Calculated properties

IrAl (Pm-3m, #221), suspended (110)-oriented film, 0.64 nm in thickness,, thickness: 3 atomic layers, top-side adsorbate: ordered H at 7.9 atoms/nm², temperature: 300 K, transport direction: [001]
functional: PBEsol on rescaled r2SCAN geometries
remark: not checked against measurements
ballistic-limit G/W (chemical potential shift Δμ = -0.2 eV): 7.80 G₀/nm
ballistic-limit G/W (chemical potential shift Δμ = -0.1 eV): 7.97 G₀/nm
ballistic-limit G/W (chemical potential shift Δμ = +0.1 eV): 6.59 G₀/nm
ballistic-limit G/W (chemical potential shift Δμ = +0.2 eV): 6.12 G₀/nm

molybdenum (Im-3m, #229), suspended (111)-oriented film, 1.18 nm in thickness,, 13-atomic-layer film with current flowing along [10-1] at 300 K
functional: RPBE on rescaled r2SCAN geometries
remark: not checked against measurements
ballistic Landauer conductance per width: 7.77 G₀/nm
ballistic Landauer conductance per cross-sectional area G/A: 0.505 ×10¹⁵ S/m²
(G_bal/A)/(G_bal/A)_bulk: 0.433
bulk-normalized conductivity (CRTA, same τ as bulk): 0.149

iridium (Fm-3m, #225), suspended (110)-oriented film, 0.68 nm in thickness,, thickness: 5 atomic layers, top-side adsorbate: ordered F at 9.5 atoms/nm², temperature: 300 K, transport direction: [001]
functional: r2SCAN
remark: not checked against measurements; magnetic here, unlike the bulk, perhaps spuriously; functionals differ widely on its moments
ballistic Landauer conductance per width: 7.71 G₀/nm
ballistic Landauer conductance per cross-sectional area G/A: 0.877 ×10¹⁵ S/m²
(G_bal/A)/(G_bal/A)_bulk: 0.434
bulk-normalized conductivity (CRTA, same τ as bulk): 0.204
G↑/(G↑ + G↓) in the ballistic limit (↑ = majority spin): 49 %
fraction of the adsorbate-free film's ballistic conductance along the same lattice direction: 0.675

ruthenium (P6_3/mmc, #194), suspended (10-10)-oriented film, 1.17 nm in thickness,, atomic layers: 10, termination: Ru on both faces, cut 0.78 Å above the adjacent layer, top-face adsorbate: ordered N, 8.7 at./nm², temperature: 300 K, transport direction: [0001]
functional: RPBE on rescaled r2SCAN geometries
remark: not checked against measurements; functionals differ widely on its moments
ballistic-limit G/W (chemical potential shift Δμ = -0.2 eV): 11.2 G₀/nm
ballistic-limit G/W (chemical potential shift Δμ = -0.1 eV): 11.8 G₀/nm
ballistic-limit G/W (chemical potential shift Δμ = +0.1 eV): 13.7 G₀/nm
ballistic-limit G/W (chemical potential shift Δμ = +0.2 eV): 13.6 G₀/nm

molybdenum disilicide (I4/mmm, #139), suspended (001)-oriented film, 0.39 nm in thickness,, 3 atomic layers thick, terminated on each side by Si 1.29 Å above the next Mo plane before relaxation, current in the [110] direction at 300 K
functional: PBEsol on rescaled r2SCAN geometries
remark: not checked against measurements; the relaxation wasn't fully converged; functionals differ widely on its moments
ballistic Landauer conductance per width: 7.77 G₀/nm
ballistic Landauer conductance per cross-sectional area G/A: 1.54 ×10¹⁵ S/m²
(G_bal/A)/(G_bal/A)_bulk: 12.7
bulk-normalized conductivity (CRTA, same τ as bulk): 11.4

copper (Fm-3m, #225), suspended (100)-oriented film, 0.72 nm in thickness,, thickness: 4 atomic layers, top-side adsorbate: ordered N at 7.8 atoms/nm², temperature: 300 K, transport direction: [001]
functional: PBEsol on rescaled r2SCAN geometries
remark: not checked against measurements
ballistic Landauer conductance per width: 5.36 G₀/nm
ballistic Landauer conductance per cross-sectional area G/A: 0.583 ×10¹⁵ S/m²
(G_bal/A)/(G_bal/A)_bulk: 0.522
bulk-normalized conductivity (CRTA, same τ as bulk): 0.336
fraction of the adsorbate-free film's ballistic conductance along the same lattice direction: 0.516

titanium disilicide (Fddd, #70), suspended (001)-oriented film, 0.21 nm in thickness,, thickness of 1 atomic layer, 300 K, I ∥ [100], lattice parameters ordered a ≤ b ≤ c
functional: r2SCAN
remark: not checked against measurements; magnetic here, unlike the bulk, perhaps spuriously
ballistic-limit G/W (chemical potential shift Δμ = -0.2 eV): 2.87 G₀/nm
ballistic-limit G/W (chemical potential shift Δμ = -0.1 eV): 2.96 G₀/nm
ballistic-limit G/W (chemical potential shift Δμ = +0.1 eV): 3.13 G₀/nm
ballistic-limit G/W (chemical potential shift Δμ = +0.2 eV): 3.55 G₀/nm

Rh (Fm-3m), free-standing 1.76 nm thick (111) film, 8 atomic layers, with 8 F atoms/nm² adsorbed in an ordered layer on the top face, 300 K, current along [10-1]
functional: r2SCAN
remark: not checked against measurements
ballistic Landauer conductance per width: 36.1 G₀/nm
ballistic Landauer conductance per cross-sectional area G/A: 1.59 ×10¹⁵ S/m²
(G_bal/A)/(G_bal/A)_bulk: 0.688
bulk-normalized conductivity (CRTA, same τ as bulk): 0.479

aluminum (Fm-3m, #225), suspended (111)-oriented film, 1.15 nm in thickness,, thickness: 5 atomic layers, top-side adsorbate: ordered O at 7.3 atoms/nm², temperature: 300 K, transport direction: [1-21]
functional: RPBE on rescaled r2SCAN geometries
remark: not checked against measurements
ballistic Landauer conductance per width: 13.4 G₀/nm
ballistic Landauer conductance per cross-sectional area G/A: 0.885 ×10¹⁵ S/m²
(G_bal/A)/(G_bal/A)_bulk: 0.597
bulk-normalized conductivity (CRTA, same τ as bulk): 0.362
fraction of the adsorbate-free film's ballistic conductance along the same lattice direction: 0.643

tantalum nitride (P-6m2, #187), suspended (10-10)-oriented film, 0.76 nm in thickness,, asymmetric slab of 6 atomic layers, Ta-terminated top surface, T = 300 K, transport along [0001]
functional: RPBE on rescaled r2SCAN geometries
remark: not checked against measurements
ballistic Landauer conductance per width: 4.18 G₀/nm
ballistic Landauer conductance per cross-sectional area G/A: 0.421 ×10¹⁵ S/m²
(G_bal/A)/(G_bal/A)_bulk: 15.1
bulk-normalized conductivity (CRTA, same τ as bulk): 16.5

gold (Fm-3m, #225), suspended (111)-oriented film, 0.71 nm in thickness,, 3-atomic-layer film with current flowing along [10-1] at 300 K
functional: RPBE on rescaled r2SCAN geometries
remark: not checked against measurements
ballistic Landauer conductance per width: 8.74 G₀/nm
ballistic Landauer conductance per cross-sectional area G/A: 0.931 ×10¹⁵ S/m²
(G_bal/A)/(G_bal/A)_bulk: 1.07
bulk-normalized conductivity (CRTA, same τ as bulk): 1.06

cobalt (Fm-3m, #225), suspended (111)-oriented film, 1.8 nm in thickness,, 9-atomic-layer film with current flowing along [1-21] at 300 K
functional: PBEsol
remark: not checked against measurements; a lower magnetic state may have been missed
ballistic-limit G/W (chemical potential shift Δμ = -0.2 eV): 26.8 G₀/nm
ballistic-limit G/W (chemical potential shift Δμ = -0.1 eV): 27.7 G₀/nm
ballistic-limit G/W (chemical potential shift Δμ = +0.1 eV): 30.4 G₀/nm
ballistic-limit G/W (chemical potential shift Δμ = +0.2 eV): 31.5 G₀/nm

tungsten carbide (P-6m2, #187), suspended (0001)-oriented film, 2.41 nm in thickness,, 17 atomic layers, W-terminated on both sides, T = 300 K, transport along [11-20]
functional: r2SCAN
remark: not checked against measurements
ballistic-limit G/W (chemical potential shift Δμ = -0.2 eV): 12.5 G₀/nm
ballistic-limit G/W (chemical potential shift Δμ = -0.1 eV): 11.0 G₀/nm
ballistic-limit G/W (chemical potential shift Δμ = +0.1 eV): 8.48 G₀/nm
ballistic-limit G/W (chemical potential shift Δμ = +0.2 eV): 7.66 G₀/nm

nickel disilicide (Fm-3m, #225), suspended (111)-oriented film, 1.55 nm in thickness,, 15 atomic layers thick, terminated on each side by Si 0.78 Å above the next Ni plane before relaxation, current in the [1-21] direction at 300 K
functional: RPBE on rescaled r2SCAN geometries
remark: not checked against measurements
ballistic Landauer conductance per width: 10.2 G₀/nm
ballistic Landauer conductance per cross-sectional area G/A: 0.500 ×10¹⁵ S/m²
(G_bal/A)/(G_bal/A)_bulk: 0.805
bulk-normalized conductivity (CRTA, same τ as bulk): 0.676

nickel monosilicide (Pnma, #62), suspended (010)-oriented film, 1.84 nm in thickness,, thickness: 11 atomic layers, top-side adsorbate: ordered H at 3.5 atoms/nm², temperature: 300 K, transport direction: [100]
functional: RPBE on rescaled r2SCAN geometries
remark: not checked against measurements
ballistic-limit G/W (chemical potential shift Δμ = -0.2 eV): 10.8 G₀/nm
ballistic-limit G/W (chemical potential shift Δμ = -0.1 eV): 11.2 G₀/nm
ballistic-limit G/W (chemical potential shift Δμ = +0.1 eV): 12.3 G₀/nm
ballistic-limit G/W (chemical potential shift Δμ = +0.2 eV): 12.0 G₀/nm

scandium trialuminide (Pm-3m, #221), suspended (111)-oriented film, 1.18 nm in thickness,, 5-atomic-layer film with current flowing along [1-21] at 300 K
functional: RPBE on rescaled r2SCAN geometries
remark: not checked against measurements
ballistic-limit G/W (chemical potential shift Δμ = -0.2 eV): 6.75 G₀/nm
ballistic-limit G/W (chemical potential shift Δμ = -0.1 eV): 5.04 G₀/nm
ballistic-limit G/W (chemical potential shift Δμ = +0.1 eV): 5.77 G₀/nm
ballistic-limit G/W (chemical potential shift Δμ = +0.2 eV): 6.46 G₀/nm

PtAl (P2_13, #198), suspended (111)-oriented film, 1.69 nm in thickness,, asymmetric slab of 24 atomic layers, Pt-terminated top surface cut 0.87 Å above the next Al layer, T = 300 K, transport along [10-1]
functional: r2SCAN
remark: not checked against measurements
ballistic Landauer conductance per width: 4.17 G₀/nm
ballistic Landauer conductance per cross-sectional area G/A: 0.191 ×10¹⁵ S/m²
(G_bal/A)/(G_bal/A)_bulk: 0.977
bulk-normalized conductivity (CRTA, same τ as bulk): 0.505

molybdenum phosphide (P-6m2, #187), suspended (0001)-oriented film, 0.48 nm in thickness,, 3 atomic layers, Mo-terminated on both sides, T = 300 K, transport along [1-100]
functional: RPBE on rescaled r2SCAN geometries
remark: not checked against measurements
ballistic-limit G/W (chemical potential shift Δμ = -0.2 eV): 8.54 G₀/nm
ballistic-limit G/W (chemical potential shift Δμ = -0.1 eV): 7.72 G₀/nm
ballistic-limit G/W (chemical potential shift Δμ = +0.1 eV): 7.83 G₀/nm
ballistic-limit G/W (chemical potential shift Δμ = +0.2 eV): 8.29 G₀/nm

niobium arsenide (I4_1md, #109), suspended (001)-oriented film, 0.59 nm in thickness,, 4 atomic layers thick, inequivalent surfaces, Nb-terminated top covered by an ordered chlorine overlayer at 8.3 atoms nm⁻², T = 300 K, current ∥ the more conductive in-plane ⟨100⟩ axis
functional: PBEsol + non-self-consistent spin-orbit coupling on rescaled r2SCAN geometries
remark: not checked against measurements
ballistic-limit G/W (chemical potential shift Δμ = -0.2 eV): 6.02 G₀/nm
ballistic-limit G/W (chemical potential shift Δμ = -0.1 eV): 6.13 G₀/nm
ballistic-limit G/W (chemical potential shift Δμ = +0.1 eV): 5.32 G₀/nm
ballistic-limit G/W (chemical potential shift Δμ = +0.2 eV): 3.82 G₀/nm

cobalt aluminide (Pm-3m, #221), suspended (110)-oriented film, 2.99 nm in thickness,, 15-atomic-layer film with current flowing along [1-10] at 300 K
functional: PBEsol
remark: not checked against measurements
ballistic-limit G/W (chemical potential shift Δμ = -0.2 eV): 15.5 G₀/nm
ballistic-limit G/W (chemical potential shift Δμ = -0.1 eV): 13.9 G₀/nm
ballistic-limit G/W (chemical potential shift Δμ = +0.1 eV): 17.2 G₀/nm
ballistic-limit G/W (chemical potential shift Δμ = +0.2 eV): 22.9 G₀/nm

cobalt disilicide (Fm-3m, #225), suspended (111)-oriented film, 0.82 nm in thickness,, 8-layer slab, Si-terminated on both sides, outermost Si–Si interlayer spacing 1.53 Å before relaxation, transport along [1-21] at 300 K
functional: RPBE on rescaled r2SCAN geometries
remark: not checked against measurements
ballistic Landauer conductance per width: 6.50 G₀/nm
ballistic Landauer conductance per cross-sectional area G/A: 0.607 ×10¹⁵ S/m²
(G_bal/A)/(G_bal/A)_bulk: 0.761
bulk-normalized conductivity (CRTA, same τ as bulk): 0.668

titanium nitride (Fm-3m, #225), suspended (100)-oriented film, 2.96 nm in thickness,, 14-atomic-layer film with current flowing along [011] at 300 K
functional: RPBE on rescaled r2SCAN geometries
remark: not checked against measurements
ballistic-limit G/W (chemical potential shift Δμ = -0.2 eV): 42.4 G₀/nm
ballistic-limit G/W (chemical potential shift Δμ = -0.1 eV): 43.4 G₀/nm
ballistic-limit G/W (chemical potential shift Δμ = +0.1 eV): 47.1 G₀/nm
ballistic-limit G/W (chemical potential shift Δμ = +0.2 eV): 49.1 G₀/nm

nickel monoaluminide (Pm-3m, #221), suspended (110)-oriented film, 0.4 nm in thickness,, 2-atomic-layer film with current flowing along [1-10] at 300 K
functional: RPBE on rescaled r2SCAN geometries
remark: not checked against measurements
ballistic-limit G/W (chemical potential shift Δμ = -0.2 eV): 7.14 G₀/nm
ballistic-limit G/W (chemical potential shift Δμ = -0.1 eV): 7.44 G₀/nm
ballistic-limit G/W (chemical potential shift Δμ = +0.1 eV): 6.96 G₀/nm
ballistic-limit G/W (chemical potential shift Δμ = +0.2 eV): 6.57 G₀/nm

copper dialuminide (I4/mcm, #140), suspended (110)-oriented film, 1.84 nm in thickness,, atomic layers: 17, termination: Al on both faces, as-cut spacing to next Al layer: 1.35 Å, adsorbate: ordered O on top face, coverage: 4.9 atoms/nm², temperature: 300 K, transport direction: [1-1-1]
functional: PBEsol on rescaled r2SCAN geometries
remark: not checked against measurements
ballistic Landauer conductance per width: 14.0 G₀/nm
ballistic Landauer conductance per cross-sectional area G/A: 0.587 ×10¹⁵ S/m²
(G_bal/A)/(G_bal/A)_bulk: 0.597
bulk-normalized conductivity (CRTA, same τ as bulk): 0.390
fraction of the adsorbate-free film's ballistic conductance along the same lattice direction: 0.728